Calculated properties

Crystal, Theory, Remark, Result
non-crystalline Al0.38La0.31Hf0.24Zr0.07O1.655, r²SCAN+rVV10, a learned potential made the glass, density 6.131 g/cm³; Young's modulus 120 GPa; mean coordination of the cations 5.94; mean bond length 2.178 Å; formation energy -3.57 eV/atom
non-crystalline Al0.34B0.34Si0.32O1.66, r²SCAN+rVV10, a learned potential made the glass, density 2.303 g/cm³; Young's modulus 62.5 GPa; mean coordination of the cations 3.77; mean bond length 1.619 Å; formation energy -2.86 eV/atom
non-crystalline In0.75Sn0.25O1.625, r²SCAN with HSE06's shift, a learned potential made the glass, refractive index at 633 nm 2.142
non-crystalline Ge5Sb42Te53, r²SCAN with HSE06's shift, "a learned potential made the glass; this method failed a lab check: Tauc gap, between like materials", calculated Tauc gap 0.619 eV
non-crystalline Te0.8Ga0.2, r²SCAN+rVV10, a learned potential made the glass, density 5.526 g/cm³; Young's modulus 22.3 GPa; mean coordination 2.76; mean bond length 2.735 Å; formation energy -0.0898 eV/atom
non-crystalline Zr0.7Si0.2Ta0.1O2.05, r²SCAN, a learned potential made the glass, static dielectric constant 18.9
non-crystalline La0.61Al0.29Ba0.1O1.45, r²SCAN+rVV10, a learned potential made the glass, density 5.435 g/cm³; Young's modulus 78.4 GPa; mean coordination of the cations 5.82; mean bond length 2.364 Å; formation energy -3.52 eV/atom
non-crystalline Se0.7Sb0.2Ge0.1, r²SCAN, a learned potential made the glass, static dielectric constant 14.2
non-crystalline Ti0.5La0.42Hf0.08O1.79, r²SCAN, a learned potential made the glass, static dielectric constant 26.2
amorphous Ta52Ba19La17Ge12 oxide, r²SCAN with HSE06's shift, a learned potential made the glass, calculated Tauc gap 5.03 eV; refractive index at 633 nm 1.985
amorphous Zr95Hf5 oxide, r²SCAN with HSE06's shift, a learned potential made the glass, calculated Tauc gap 5.06 eV; refractive index at 633 nm 2.199
non-crystalline Si32Te68, r²SCAN with HSE06's shift, "a learned potential made the glass; this method failed a lab check: Tauc gap, between like materials", calculated Tauc gap 1.19 eV
non-crystalline Ta0.59Ba0.32Nb0.09O2.02, r²SCAN with HSE06's shift, a learned potential made the glass, calculated Tauc gap 4.89 eV; refractive index at 633 nm 1.937
non-crystalline La0.38Al0.3Hf0.17Nb0.15O1.735, r²SCAN with HSE06's shift, a learned potential made the glass, calculated Tauc gap 4.80 eV; refractive index at 633 nm 1.985
non-crystalline As41S50.7Te8.3, r²SCAN+D3, a learned potential made the glass, calculated gap without tail states 1.76 eV
non-crystalline As14Se73Te13, r²SCAN+rVV10, a learned potential made the glass, density 4.483 g/cm³; Young's modulus 13.8 GPa; mean coordination 2.17; mean bond length 2.446 Å; formation energy 0.0596 eV/atom
non-crystalline In0.51Sn0.35Si0.14O1.745, r²SCAN with HSE06's shift, a learned potential made the glass, calculated Tauc gap 2.41 eV; refractive index at 633 nm 2.010
non-crystalline Hf0.27Al0.26Ti0.24Si0.23O1.87, r²SCAN with HSE06's shift, a learned potential made the glass, calculated Tauc gap 4.36 eV; refractive index at 633 nm 1.924
non-crystalline Si0.65H0.35 (2.146 g/cc), r²SCAN with HSE06's shift, a learned potential made the glass; this method failed a lab check: refractive index, refractive index at 633 nm 3.615
non-crystalline Hf0.6Ba0.35Sc0.05O1.625, r²SCAN+rVV10, a learned potential made the glass, density 7.381 g/cm³; Young's modulus 76.5 GPa; mean coordination of the cations 6.30; mean bond length 2.350 Å; formation energy -3.57 eV/atom
amorphous As27Te59.9Se13.1, r²SCAN+D3, a learned potential made the glass, formation energy 0.0880 eV/atom
amorphous Y68Ti32 oxide, r²SCAN+rVV10, a learned potential made the glass, density 4.917 g/cm³; Young's modulus 132 GPa; mean coordination of the cations 6.31; mean bond length 2.206 Å; formation energy -3.72 eV/atom
non-crystalline Ge29Se16Si13Te42, r²SCAN, a learned potential made the glass, static dielectric constant 18.2
non-crystalline As14Ge5Sb5Se76, r²SCAN with HSE06's shift, a learned potential made the glass, refractive index at 1550 nm 2.771
non-crystalline Hf0.65Nb0.35O2.175, r²SCAN, a learned potential made the glass, static dielectric constant 21.0
amorphous Al55Ga33W12 oxide, r²SCAN+rVV10, a learned potential made the glass, density 4.452 g/cm³; Young's modulus 118 GPa; mean coordination of the cations 4.60; mean bond length 1.836 Å; formation energy -2.65 eV/atom
non-crystalline As19Ge38Se43, r²SCAN+rVV10, a learned potential made the glass, density 4.697 g/cm³; Young's modulus 29.5 GPa; mean coordination 2.94; mean bond length 2.446 Å; formation energy -0.0891 eV/atom
amorphous Co83B12Ga5, r²SCAN, a learned potential made the glass, density 8.562 g/cm³; mean coordination 12.2; mean bond length 2.450 Å; formation energy 0.0572 eV/atom
non-crystalline Ge46Se27Si17Te10, r²SCAN with HSE06's shift, "a learned potential made the glass; this method failed a lab check: Tauc gap, between like materials", calculated Tauc gap 0.840 eV
non-crystalline B0.53Mg0.47OxNy (N/(N+O) = 0.29), r²SCAN with HSE06's shift, a learned potential made the glass, calculated Tauc gap 5.17 eV; refractive index at 633 nm 1.687
non-crystalline Zn0.62Ga0.28Sn0.1O1.24, r²SCAN with HSE06's shift, a learned potential made the glass, refractive index at 633 nm 2.007
amorphous Al55Hf45 oxide, r²SCAN, a learned potential made the glass, static dielectric constant 13.5